Computed values

crystal	symmetry	system	functional	remark	result	experimental value
cubic perovskite RuSrO3	-	at 12 GPa	PW91	not the ground state	net magnetization 0.30 μB per atom	RuSrO3 (Pnma) at ambient pressure: saturation moment per atom = 0.32 μB
Pb3Si5	Amm2, no. 38	-	PBEsol	-	volume per atom 26.5 Å^3/atom	-
In3AlN4	Cm	-1.5% biaxial strain in the (001) plane	RPBE	-	hole effective mass (harmonic mean over directions) 0.173 mₑ; E_strain 4.359 meV/atom; average in-plane stress (tensile positive) -3.167 GPa	-
In13Au6Fe3Sr4	P-6m2, no. 187	-	PBE	-	net magnetization 0.27 μB per atom	-
PtPd	P4/mmm, no. 123	cell parameters taken from PdNi	EAM (force field)	-	lowest optical-branch frequency at the BZ center (negative for an imaginary mode) 162.5 cm^-1	-
NaTl-type AlLi	-	-	PBE	-	volume per atom 16.1 Å^3/atom	-
NbTi3Si8	Cm, no. 8	-	PBE	-	theoretical density 4.395 g/cm3; average nearest-neighbour interatomic distance 2.506 Å; a 7.093 Å; unit-cell parameter b 7.203 Å; c lattice constant 7.047 Å; β (conventional cell) 104.6 degrees	-
In2NiCo3	Amm2, no. 38	-	PET-OMat-S (machine-learned potential)	doubtful: it relaxed to a cell whose proportions differ from the given one's by over 8%	E_form 0.16 eV/atom	-